DFT results

Within r²SCAN, a substitutional In impurity in bcc niobium (remark: the same calculation in PBEsol missed its lab check) is found to have an Ω_rel of 3.1 Å³, a rate of change of formation energy with (110) in-plane biaxial tensile strain of -16 meV/% and a strain derivative of the defect formation energy under uniaxial tension along [100] of -10 meV/%. Ru on Zn's site in wurtzite ZnO (space group P63mc) (in its lowest form at each charge) was studied in r²SCAN (remark: not checked against measurements), where its relaxation volume (charge state +2, electron reservoir at the VBM) equals 10.6 Å³, its relaxation volume in charge state +2 with the Fermi level at the conduction band minimum equals 13.9 Å³, its change in formation energy per unit tensile biaxial strain in the (001) plane for charge state +2 with the Fermi level at the valence band maximum equals -167 meV/% and its strain coefficient of the formation energy for uniaxial stress along [100], tension positive, charge state q = +2, E_F = VBM equals -44 meV/%.